Simulation summary

Compound	Space group	Case	Theory	Remark	Result	expt.
CaZnO2	P3m1, no. 156	(11-20)-plane biaxial strain: -1.5%	rigid-ion Morse (force field)	-	atomic volume 14.9 Å3/atom	-
CaTaSbO6	F-43m, no. 216	-	HSE03	-	calculated band gap 4.60 eV	-
titanium dioxide	P3121, no. 152	uniaxially strained by -0.5% along [0001]	LDA	doubtful	mh* (harmonic average over directions) 1.601 m_e	unstrained TiO2 (anatase, I41/amd): hole mass = 0.8 m_e
LiAuSb	P-43m, no. 215	-	r2SCAN	-	formation enthalpy -0.25 eV per atom	-
ordered BaZr0.5Ti0.5O3	P4/mmm, no. 123	at p = 8 GPa	r2SCAN	doubtful	conduction-band effective mass 0.70 m_e	-
LiCdBi	F-43m, no. 216	-	r2SCAN	-	vL (polycrystal) 3.069 km s⁻¹; polycrystalline transverse sound velocity 1.722 km s⁻¹; Debye temperature derived from elastic moduli 190.6 K	-
CoPd2Si6	P-3m1, no. 164	-	PET-OMat-S (machine-learned potential)	-	frequency of the lowest Γ-point optical mode (negative values denote imaginary frequencies) 51.93 cm^-1	-
AgMnMo2O8	P2/c, no. 13	-	PBE+U	-	atomic volume 12.4 Å3/atom	-